Simulation summary

crystal & space group & case & method & remark & result \\
\hline
wurtzite Al₀.₇₅Sc₀.₂₅N carrying Mg on the cation sublattice at 2.08% site occupancy and O on the anion sublattice at 2.08% site occupancy & - & fully relaxed, single Al₃₅Sc₁₂MgN₄₇O SQS, single domain & r2SCAN+rVV10 & this method missed its lab check & piezoelectric constant d33 15.9 pm/V; piezoelectric constant d31 -5.9 pm/V; piezoelectric constant d15 -2.7 pm/V; piezoelectric constant d33,f of a clamped film (along c) 9.52 pm/V \\
gas-phase dissociative electron attachment e⁻ + Te(NH2)(NEtMe) → Te(NEtMe)⁻ + NH2 & - & - & PBE0-D3(BJ)//ωB97X-D3(BJ) & not checked against measurements & thermochemical threshold energy at 0 K 0.57 eV \\
an isolated pair of neutral Nb and In atoms & - & lowest electronic state found & scalar-relativistic r2SCAN & - & highest occupied orbital energy (0.8 Å apart) -3.69 eV; highest occupied orbital energy (0.9 Å apart) -3.69 eV; highest occupied orbital energy (1 Å apart) -3.68 eV; highest occupied orbital energy (1.1 Å apart) -3.66 eV; highest occupied orbital energy (1.2 Å apart) -3.71 eV; highest occupied orbital energy (1.3 Å apart) -3.92 eV \\
initially bare Si(100), with buckled dimers (p(2×2)), after adsorbing 3.4 HCl per nm² & - & removal of one surface atom as SiCl2(g), 1.18 nm² cell & rev-vdW-DF2//r2SCAN+rVV10 & not checked against measurements; an upper bound & removal energy (at the easiest site found, with any ligands taken from the surface) 4.99 eV \\
RuAl & Pm-3m & Ag on Ru's site & RPBE on r2SCAN geometries & not checked against measurements & solution energy (against bulk Ag and bulk Ru) 0.62 eV \\
m-HfO₂ (-111) slab in vacuum (P21/c, 6 cation layers) & - & clean slab & r2SCAN+rVV10 & not checked against measurements & mean bond length of O bound to 2 cations (at the surface) 1.97 Å; mean Bader charge of O bound to 2 cations (at the surface) -1.21 e; mean bond length of O bound to 3 cations (at the surface) 2.13 Å; mean Bader charge of O bound to 3 cations (at the surface) -1.33 e; mean bond length of O bound to 4 cations (at the surface) 2.18 Å; mean Bader charge of O bound to 4 cations (at the surface) -1.35 e \\
parallel-stacked heterobilayer of CdBr₂ on InSe sliding from the AbbA BcA to the AbbA CaB configuration & - & stacking sequence read from the bottom up, capital letters denote anions, lattice-matched by strain & LDA & not checked against measurements & lattice constant 3.930 Å; change in the electrostatic potential step (vacuum above minus below) 23.7 mV; switchable 2D polarization (half the magnitude of the change in the vertical dipole per area) 0.105 pC/m; sliding barrier (out of AbbA BcA stacking) 15.99 meV per unit cell; sliding barrier per area (out of AbbA BcA stacking) 1.196 meV/Å²; sliding barrier (out of AbbA CaB stacking) 15.36 meV per unit cell \\
Si-terminated NiSi₂(111) with one Ni atom 3.8 Å below the surface replaced by Ti & - & - & rev-vdW-DF2 & this method missed its lab check on pure metals; a whole plane shifted sideways, so it may depend on the slab's size & substitution energy (Ti taken from solid Ti, Ni returned to ferromagnetic solid Ni) 1.79 eV \\
hexagonal Ru & #194 & Ir substituting for Ru at the unstable stacking fault for 1/3[-12-10] slip on (10-10) & PBEsol on r2SCAN geometries & not checked against measurements; the reference site may not be converged & segregation energy (on the site nearest the fault plane, negative if bound) -0.018 eV \\
non-crystalline In–Ga–Zn oxide with [In]:[Ga]:[Zn] = 2:2:1 & - & O atom (of a hydroxyl; neighbours Zn at 2.01 Å (which has 4 O), In at 2.25 Å (5 O), In at 2.27 Å (6 O); H at 0.989 Å; 0.99 Å from the defect) at interstitial H (charge -1; as a hydroxyl; nearest metals Zn at 2.6 Å, In at 2.7 Å, In at 2.8 Å, In at 3.0 Å and Ga at 3.2 Å) & r2SCAN & not checked against measurements; a learned potential made the glass; metals trap two of the electrons, and in HSE06 such forms are almost never as stable as charge +1; includes a lasting rearrangement of the glass; without the cell's charged background, about 0.2 eV higher per unit of positive charge; with the core hole its sign may differ & initial-state O 1s binding-energy shift (relative to its element's mean in the defect-free film) 0.45 eV; initial-state O 1s binding-energy shift (relative to the same atom without the defect) 0.20 eV \\
low-density amorphous InGaZnO₄ (5.24 g/cm³) & - & O atom (bonded to 2 Ga and 1 Zn; 2.96 Å from the defect) at an O vacancy (charge 0; the missing O was bonded to 2 Ga and 2 Zn; nearest metals Ga at 1.5 Å, Ga at 1.6 Å, Zn at 2.5 Å, Zn at 3.3 Å and Zn at 3.6 Å) & LAK on r2SCAN geometries & such values missed their lab check; a learned potential made the glass & quadrupole coupling C_Q of ¹⁷O 4.88 MHz \\
amorphous SiO2 with 4.1 OH per nm² & - & reaction [C4H9O3P]H* + RuCp2 → [C4H9O3P]Ru(C5H5)* + CpH (RuCp2 = bis(cyclopentadienyl)ruthenium) at a full inhibitor layer of butylphosphonic acid (bound by BuPO3H2 + OH* → PC4H10O3* + H2O; 3.4 per nm²), less one molecule per cell,, 1.45 nm² cell & r2SCAN+rVV10 & one patch of a glass that a learned potential made; the slab has a lower form & reacting H-C distance at the transition state 1.42 Å; reacting Ru-O distance at the transition state 2.20 Å; reacting O-H distance at the transition state 1.19 Å; reacting Ru-C distance at the transition state (shortest of 5) 2.28 Å; reacting Ru-C distance at the transition state (longest of 5) 3.15 Å \\
orthorhombic Ca-Pd-Cd compound CaPdCd₂ & #62 & geometry optimized at the r²SCAN level, axis convention c < a < b & r2SCAN & - & ballistic conductance per area (across the (001) plane) 0.419 ×10¹⁵ S/m²; ballistic conductance per area (across the (100) plane) 0.445 ×10¹⁵ S/m²; ballistic conductance per area (across the (010) plane) 0.512 ×10¹⁵ S/m²; ballistic conductance per area (across the (110) plane) 0.489 ×10¹⁵ S/m²; ballistic conductance per area (across the (101) plane) 0.431 ×10¹⁵ S/m²; ballistic conductance per area (across the (011) plane) 0.442 ×10¹⁵ S/m² \\
Ge(100)-(2×1), with one Cl on each dimer atom & - & etch step (*Ge)2(*GeCl)GeCl + Br2(g) → (*Ge)2GeBrCl + *GeBrCl (Br2 breaking the Ge-Ge dimer bond), 1.28 nm² cell & r2SCAN+rVV10 & not checked against measurements & adsorption energy before reaction (negative if bound) -0.21 eV; reaction energy (from the separated reactants to the product) -1.01 eV \\
gaseous MoCl5(AsH3)⁻ & - & triplet, anion of: (arsine)pentachloromolybdenum & ωB97X-D3(BJ) & - & zero-point energy 0.863 eV \\
w-GaN:Sc with Sc at 50% of cation sites & - & (0001) layer biaxially strained by +2%, one Ga₂₄Sc₂₄N₄₈ quasirandom cell, no configurational averaging & r2SCAN+rVV10 & - & effective coordination number of Ga 4.0; mean bond length of Ga 1.976 Å; effective coordination number of Sc 4.1; mean bond length of Sc 2.110 Å; effective coordination number of N 3.9; mean bond length of N 2.033 Å \\
cleavage of the Si–C bond in SiF₃-CH₃, a molecular model of low-k organosilicate glass, by aqueous HF & - & 4 additional explicit water molecules, 1 M etchant, associative mechanism & DLPNO-CCSD(T)/CBS//B3LYP-D4 plus ωB97M-V/SMD solvation & this method missed its lab check & Gibbs energy of the reactant complex relative to the separated reactants (25 °C) 34.0 kJ/mol; Gibbs energy of the first transition state relative to the separated reactants (Si-F forms and H transfer, 25 °C) 47.6 kJ/mol; Gibbs energy of the intermediate relative to the separated reactants (adduct, 25 °C) 29.2 kJ/mol; Gibbs energy of the second transition state relative to the separated reactants (Si-O forms, Si-C breaks and 2 H transfers, 25 °C) 149.1 kJ/mol; Gibbs energy of the product complex relative to the separated reactants (25 °C) -78.3 kJ/mol \\
step from cyclo[C(CH)CHCHCHCH]* and O* (initial state) to cyclo[C(C)CHCHCHCH]* and OH* (final state) on the Rh(111) facet & - & - & rev-vdW-DF2 & not checked against measurements & reaction energy (each species adsorbed separately) 0.26 eV \\
gas-phase dissociative electron attachment e⁻ + SnMe(CF3) → SnMe⁻ + CF3 & - & - & PBE0-D3(BJ)//ωB97X-D3(BJ) & not checked against measurements & thermochemical threshold energy at 0 K 1.39 eV \\
orthorhombic hafnium aluminum nitride (Hf₃AlN) & #63 & r2SCAN-optimized geometry with lattice parameters a < c < b & LAK + Boltzmann transport with a constant relaxation time & the same calculation in r2SCAN missed its lab check on Hall coefficients for a constant mean free path; so anisotropic that a polycrystal's value can lie far from the mean & ordinary weak-field Hall coefficient at 295 K (negative if electron-like) (field along a) 16.9 ×10⁻¹⁰ m³/C; ordinary weak-field Hall coefficient at 295 K (negative if electron-like) (field along b) 0.594 ×10⁻¹⁰ m³/C; ordinary weak-field Hall coefficient at 295 K (negative if electron-like) (field along c) -1.99 ×10⁻¹⁰ m³/C; ordinary weak-field Hall coefficient at 295 K (negative if electron-like) (averaged over directions) 5.17 ×10⁻¹⁰ m³/C \\
gaseous Mo(CNMe) & - & name: (methyl isocyanide)molybdenum & binary-encounter-Bethe (BEB) theory on Hartree-Fock orbitals with an ωB97M-V threshold & not checked against measurements; Hartree-Fock's electronic state may differ from DFT's; a ground state's spin is unsure & total electron-impact ionization cross section at 50 eV 12.4 Å²; total electron-impact ionization cross section at 70 eV 12.8 Å²; total electron-impact ionization cross section at 100 eV 12.3 Å²; total electron-impact ionization cross section at 200 eV 9.67 Å²; total electron-impact ionization cross section at 500 eV 5.67 Å²; total electron-impact ionization cross section at 1000 eV 3.43 Å² \\
monoclinic hafnium zirconium oxide (HfZrO₄) & #7 & point defect Mn_Hf, N↑ − N↓ equivalent to 3 μB at q = 0 and 4 μB at q = -1 & HISS & such values missed their lab check & vertical emission energy if radiative (electron capture at charge 0) 2.79 eV; vertical photoionization energy (electron release from charge -1) 5.89 eV \\
4H-SiC & P63mc & vacancy of C next to a vacancy of C, on the quasi-cubic site of C and the quasi-cubic site of C, net spin 1 μB at charge -1 and 0 μB at charge -2 & DD-r2SCAN & such values missed their lab check & vertical emission energy if radiative (electron capture at charge -1) 0.08 eV; vertical photoionization energy (electron release from charge -2) 0.97 eV; vertical emission energy if radiative (hole capture at charge -2) 2.53 eV; vertical photoionization energy (hole release from charge -1) 3.42 eV \\
tetragonal (P42/nmc) ZrO2 with S on 3.12% of the anion sites & - & stress-free, Zr32O62S2 cell & r2SCAN+rVV10 & not checked against measurements; the tetragonal cell is distorted, and is tetragonal only on average & mean optical permittivity 5.24 \\